{"formula": "amorphous form of InGaZnO4", "case": "Zn atom (neighbours O at 1.91, 1.91, 1.97 and 2.39 Å; nearest metal Ga at 2.84 Å; 2.69 Å from the defect) at an O vacancy (charge +2; the missing O was bonded to 1 In, 1 Ga and 1 Zn; nearest metals In at 2.2 Å, Ga at 2.4 Å, Zn at 2.7 Å, Zn at 2.8 Å and In at 3.2 Å)", "xc": "LAK ΔSCF on r²SCAN geometries", "remark": "not checked against measurements; a learned potential made the glass; without the cell's charged background, about 0.2 eV higher per unit of positive charge", "core-level Zn 2p binding-energy shift (relative to its element's mean in the defect-free film) [eV]": 0.74}